compound, space group, case, method, remark, highest phonon wavenumber at q = 0 (without LO–TO splitting) [cm^-1]
Mn₃BiI₃, Pm, -, PET-OMat-S (machine-learned potential), not the ground state; without LO-TO splitting, 188
NbRh, P4/mmm, under +3.6% shear between [100] and [001], CHGNet 0.3.0 (machine-learned potential), without LO-TO splitting, 151
CdCN₂, R-3m, under +3.6% shear between [11-20] and [1-100], DFT (r2SCAN), without LO-TO splitting, 2043
Nb₂MoPt, Fm-3m, -, DFT (LDA), without LO-TO splitting, 206
ordered Si₀.₅Ge₀.₁₂₅Sn₀.₃₇₅, Amm2, -, hybrid DFT (HSE06), without LO-TO splitting, 447
Y2ScInN4, Cmmm, -, PET-MAD-S 1.6+D3(BJ) (machine-learned potential), without LO-TO splitting, 624
VIr₃, Pm-3m, uniaxial strain ∥ [001]: +3%, hybrid DFT (HSE06), without LO-TO splitting, 197
In5As4Sb, I-4m2, -, DFT (r2SCAN), without LO-TO splitting, 221